{"formula": "Tl3MnHf2Se6", "sg": "C2/m", "xc": "r²SCAN+rVV10", "states at the Fermi level [per eV per atom]": 0.31}
{"formula": "Zr2Cr4Ge3C3", "sg": "C2/c", "xc": "r2SCAN", "states at the Fermi level [per eV per atom]": 0.46}
{"formula": "tetragonal ordered CaAu2In0.5Ga1.5", "sg": "P-4m2, No. 115", "xc": "r2SCAN", "states at the Fermi level [per eV per atom]": 0.40}
{"formula": "PdNF", "sg": "P-1", "xc": "r²SCAN+rVV10", "states at the Fermi level [per eV per atom]": 0.29}
{"formula": "orthorhombic WCr", "sg": "Imma, No. 74", "xc": "r2SCAN", "states at the Fermi level [per eV per atom]": 0.31}
{"formula": "Sr2CuTiS5", "sg": "Cmc21", "xc": "r2SCAN", "states at the Fermi level [per eV per atom]": 0.41}
{"formula": "Y3Mg2Au3Sn", "sg": "Amm2", "xc": "r2SCAN", "states at the Fermi level [per eV per atom]": 0.47}
{"formula": "orthorhombic PdPt2B", "sg": "Pnma, No. 62", "xc": "r2SCAN", "states at the Fermi level [per eV per atom]": 0.40}
{"formula": "tetragonal Ba2Ag3InSn4", "sg": "P-4m2, No. 115", "xc": "r2SCAN", "states at the Fermi level [per eV per atom]": 0.43}
{"formula": "cubic Fe2Pt6B", "sg": "Fm-3m, No. 225", "xc": "r2SCAN", "states at the Fermi level [per eV per atom]": 0.30}
{"formula": "tetragonal MnRh2Ga3", "sg": "P4/mmm, No. 123", "xc": "r2SCAN", "states at the Fermi level [per eV per atom]": 0.28}
{"formula": "monoclinic Ra5HO4", "sg": "C2/m, No. 12", "xc": "r2SCAN", "states at the Fermi level [per eV per atom]": 0.26}